Calculated properties

Mn₅Cu (#65) | MACE-MPA-0 (machine-learned potential) | bulk elastic modulus: 105 GPa
La5Cu4Al (P4/mmm) | PET-OMat-S (machine-learned potential) | bulk elastic modulus: 51 GPa
Y₂PdAu₃Ga₄ (#115) | PET-OMat-S (machine-learned potential) | bulk elastic modulus: 94 GPa
Hf6AlGaN (P3m1), on the lattice of Hf6InGaN | GGA-PBEsol | bulk elastic modulus: 119 GPa
Ti₂Fe₂Rh₂InAl (#115) | GGA-PBEsol | bulk elastic modulus: 205 GPa
CoNi₃Ge₂ (#99) | PET-OMat-S (machine-learned potential) | bulk elastic modulus: 168 GPa
Sn₂GeSi₅ (#46) | GGA-PBEsol | bulk elastic modulus: 72 GPa
CuMn2NbO6 (R3) | HSE06 | bulk elastic modulus: 125 GPa
LiVPtHg (#216) | LDA | bulk elastic modulus: 161 GPa
SmNiSi (I41md) | MACE-MPA-0 (machine-learned potential) | bulk elastic modulus: 94 GPa
NaLi3ZrSe2S2 (Cmm2) | PET-MAD-S 1.6+D3(BJ) (machine-learned potential) | bulk elastic modulus: 23 GPa
Zn2Hg3Te5 (I-4m2), on the lattice of Cd2Hg3Te5 | PET-OMat-S+D3(BJ) (machine-learned potential) | bulk elastic modulus: 26 GPa